Calculations on a V$_\text{Se}^{0}$ center (site 2 of 4) in monoclinic AgFeGa$_4$Se$_8$ (space group C2) (periodic cell with 28 atoms) with GGA-PBE (remark: doubtful) yield a density of states within about 0.4 eV of the Fermi energy of 0.175 states/eV per atom. With GGA-PBEsol, we obtain for orthorhombic Pb$_2$Si$_2$GeC$_3$ (space group Fmm2) a density of states within about 0.4 eV of the Fermi energy of 0.295 states/eV per atom. With WC, we obtain for a Pd$_\text{Cu}$ center (16-fold site) in AuBe5-type LuCu$_5$ (site fraction 1/20) a density of states within about 0.4 eV of the Fermi energy of 0.487 states/eV per atom. Calculations on a V$_\text{Mo}^{0}$ center in MoAlB MAB phase (space group Cmcm) (periodic cell with 30 atoms) with rSCAN yield a density of states within about 0.4 eV of the Fermi energy of 0.275 states/eV per atom. Calculations on LaAu3SiAl (space group P2/m) with r²SCAN yield a density of states within about 0.4 eV of the Fermi energy of 0.345 states/eV per atom. With vdW-DF-C09, we obtain for orthorhombic Li$_3$Mg$_3$Ag$_2$ (space group Amm2) a density of states within about 0.4 eV of the Fermi energy of 0.343 states/eV per atom. Calculations on a P$_\text{S}$ center (site 2 of 3) in orthorhombic NbWS$_3$Se (space group Pmm2) (16.7% P substitution) with rSCAN yield a density of states within about 0.4 eV of the Fermi energy of 0.448 states/eV per atom. Calculations on a Ta$_\text{Si}^{0}$ center (site 1 of 3) in trigonal TaSiC$_2$ (space group P3m1) (periodic cell with 36 atoms) with GGA-PBE yield a density of states within about 0.4 eV of the Fermi energy of 0.355 states/eV per atom.